Simulation summary

## sodium thorium phosphide (Na₂ThP₂) (P3̄m1), temperature: 600, doping: 21
a constant relaxation time in r²SCAN with spin-orbit coupling results
Seebeck coefficient with 10²¹ electrons per cm³ at 600 K from the bands alone: -146 μV/K
Seebeck coefficient with 10²¹ holes per cm³ at 600 K from the bands alone: 196 μV/K

## marcasite iron disulfide, temperature: 600, doping: 21
a constant relaxation time in r²SCAN with spin-orbit coupling results
Seebeck coefficient with 10²¹ electrons per cm³ at 600 K from the bands alone: -242 μV/K
Seebeck coefficient with 10²¹ holes per cm³ at 600 K from the bands alone: 212 μV/K